DFT results

[harmonic transition-state theory on r2SCAN+rVV10//rev-vdW-DF2] reaction Rh(CH2CHCHCH2)(Cp)* + O* → Rh(CH2CHCCH2)(Cp)* + OH* on Rh(111) precovered with 10.2 O per nm², cell cross-section 1.57 nm^2 (remark: the same calculation in rev-vdW-DF2 missed its lab check on clean surfaces' barriers; an adsorbate's ring lies on the surface, and has nearly left its metal; the barrier may be too high, as the path starts above the reactants' lowest state; the slab's lower magnetic state isn't used; may be too fast, as any rise to the separated fragments isn't counted): log10 of the forward rate constant in s⁻¹ (200 °C, per site at unit coverages) = -11.5, log10 of the forward rate constant in s⁻¹ (300 °C, per site at unit coverages) = -7.0, log10 of the forward rate constant in s⁻¹ (400 °C, per site at unit coverages) = -3.9
[harmonic transition-state theory on rev-vdW-DF2] the reaction AlI3* → AlI2* + I* on Al/Ni-terminated NiAl(110) precovered with 2.4 acac per nm², 1.64 nm² cell, acac: acetylacetonate (remark: this method missed its lab check on clean surfaces' barriers; it may split as it lands; the saddle has no imaginary mode on a rigid slab; DFT didn't follow the whole path; may be too fast, as any rise to the separated fragments isn't counted): log10 of the forward rate constant in s⁻¹ (200 °C) = 11.8, log10 of the forward rate constant in s⁻¹ (300 °C) = 11.8, log10 of the forward rate constant in s⁻¹ (400 °C) = 11.9
[harmonic transition-state theory on rev-vdW-DF2] dissociation of adsorbed CHC into C2* and H* on Al-terminated Ni2Al3(10-11) (remark: this method missed its lab check on barriers): log10 of the forward rate constant in s⁻¹ (200 °C) = 3.2, log10 of the forward rate constant in s⁻¹ (300 °C) = 5.0, log10 of the forward rate constant in s⁻¹ (400 °C) = 6.2, log10 of the backward rate constant in s⁻¹ (300 °C, per site at unit coverages) = 6.7
[harmonic transition-state theory on RPBE//rev-vdW-DF2] surface reaction SiH3I(ads) → SiH2I(ads) + H(ads) on ScSi(010) with mixed Sc/Si termination (c < a < b) (remark: a pose with a barely broken bond is lower; the path may rise further; the barrier may be far too high, as the path may not begin at the reactant's lowest pose; it probably has a faster way to split; only an estimate, as no saddle converged): log10 of the forward rate constant in s⁻¹ (200 °C) = 2.9, log10 of the forward rate constant in s⁻¹ (300 °C) = 4.7, log10 of the forward rate constant in s⁻¹ (400 °C) = 6.0
[harmonic transition-state theory on RPBE//rev-vdW-DF2] step CH2CCHCHCHCHCC* → CCHCHCHCHCC* + CH2* on the θ phase of CuAl2, (101) facet, Al/Cu-terminated (remark: a much lower path may exist): log10 of the forward rate constant in s⁻¹ (200 °C) = 2.3, log10 of the forward rate constant in s⁻¹ (300 °C) = 4.4, log10 of the forward rate constant in s⁻¹ (400 °C) = 6.0, log10 of the backward rate constant in s⁻¹ (300 °C, per site at unit coverages) = 5.9
[harmonic transition-state theory on RPBE//rev-vdW-DF2] the reaction Al(C2H5)Cl* → Al(C2H5)* + Cl* on Al/Ru-terminated RuAl(110): log10 of the forward rate constant in s⁻¹ (200 °C) = 13.0, log10 of the forward rate constant in s⁻¹ (300 °C) = 13.1, log10 of the forward rate constant in s⁻¹ (400 °C) = 13.1, log10 of the backward rate constant in s⁻¹ (300 °C, per site at unit coverages) = 11.7
[harmonic transition-state theory on optB88-vdW//rev-vdW-DF2] reaction between N,N′-dimethylacetamidinate (Me-amd*) and O* forming CH3NC(CH3)NCH2* and OH* on Cu(111), Me-amd: N,N'-dimethylacetamidinate (remark: the same calculation in rev-vdW-DF2 missed its lab check on barriers): log10 of the forward rate constant in s⁻¹ (200 °C, per site at unit coverages) = 4.1, log10 of the forward rate constant in s⁻¹ (300 °C, per site at unit coverages) = 5.5, log10 of the forward rate constant in s⁻¹ (400 °C, per site at unit coverages) = 6.5, log10 of the backward rate constant in s⁻¹ (300 °C, per site at unit coverages) = 6.2
[harmonic transition-state theory on r2SCAN+rVV10//rev-vdW-DF2] elementary step CF3C(O)O* → CF2C(O)O* + F* on F-covered Ir(111) with 7.8 preadsorbed F atoms per nm², cell cross-section 1.03 nm^2 (remark: the same calculation in rev-vdW-DF2 missed its lab check on clean surfaces' barriers): log10 of the forward rate constant in s⁻¹ (200 °C) = -1.2, log10 of the forward rate constant in s⁻¹ (300 °C) = 1.2, log10 of the forward rate constant in s⁻¹ (400 °C) = 2.9, log10 of the backward rate constant in s⁻¹ (300 °C, per site at unit coverages) = 8.4